DFT results

r²SCAN on r²SCAN+rVV10 geometries gives a surface O atom (bonded to Si, and to Al of the adsorbate; 1.0 Å below the adsorbate-free surface's top heavy atom) beside reacted AlMe3 (split into C2H6Al (on O) and CH3 (on Si)) on dried amorphous SiO2, with strained, exposed Si and 1.4 free OH per nm² (coverage 0.69 per nm²) (remark: one small patch, and a learned potential made the glass; the surface is metastable, as it has a lower form; other products may be lower) a ground-state QTAIM charge of O of -1.62 e and a final-state partial charge on O from Bader analysis, including the charge of the core hole of -0.89 e.